First-principles data

[Ga(C$_2$H$_4$N$_4$)(H$_2$O)$_5$]³⁺(aq), octahedral, singlet, ligand bound by 1 ring N, protonated at ring N; ligand, in any protonation state: 3-amino-1,2,4-triazole
functional: B3LYP-D4/C-PCM with no outer waters
r(Ga–N_ring): 1.987 Å
minimum Ga–O(H2O) bond distance: 2.012 Å
longest Ga–water bond distance: 2.029 Å

aqueous-phase [Ga(C$_3$H$_4$N$_2$)(OH)(H$_2$O)$_4$]2+, octahedral, singlet, ligand bound by 1 ring N, protonated at ring N; ligand, in any protonation state: imidazole
functional: B3LYP-D4/C-PCM with no outer waters
r(Ga–N_ring): 1.997 Å
Ga–O(hydroxide) bond distance: 1.857 Å
minimum Ga–O(H2O) bond distance: 2.075 Å
longest Ga–water bond distance: 2.087 Å

[Ga(C$_2$H$_3$N$_3$)(H$_2$O)$_5$]³⁺(aq), octahedral, singlet, ligand bound by 1 ring N, protonated at ring N; ligand, in any protonation state: 1,2,4-triazole
functional: B3LYP-D4/C-PCM with no outer waters
r(Ga–N_ring): 1.998 Å
minimum Ga–O(H2O) bond distance: 2.007 Å
longest Ga–water bond distance: 2.023 Å